{"compound": "Y₃IrRhPtZn₃", "space_group": "P3", "system": "Ag substituting for Rh, substituted fraction x = 1/6", "method": "DFT (PBEsol)", "electronic density of states near the Fermi level (within about 0.4 eV) [states/eV per atom]": 0.558}